## Hf2Zr2S5Te3, substitutional P impurity at the S site (site 3 of 5) in a sheet, 1 in 15
HSE06 hybrid DFT results
workfunction: 5.67 eV

## Pt5NiGe3 (space group Amm2)
DFT (PBEsol) results
heat of formation: -0.39 eV per atom

## In4Al2P3As3 (space group Pmm2, no. 25), substitutional Sn impurity at the P site (site 2 of 3), 1 in 6
r2SCAN meta-GGA results
unit cell dimension a: 4.169 Å
b: 4.147 Å
lattice parameter c: 17.98 Å
⟨dNN⟩ (dopant site, 4-fold coordination): 2.696 Å
relative change in mean atomic volume: 3.125 %

## Ag2ZnCoTeO6 (space group C2)
DFT (PBEsol) results
average DOS within approximately ±0.4 eV of the Fermi level: 0.320 states/eV per atom
spin polarization ratio near the Fermi energy: -71.76 %
highest spin magnetic moment among all atomic sites: 2.550 μ_B
ΔH_mix relative to Ag2Zn2TeO6 (C2/m) and Ag2Co2TeO6 (C2/m): 6.619 meV per atom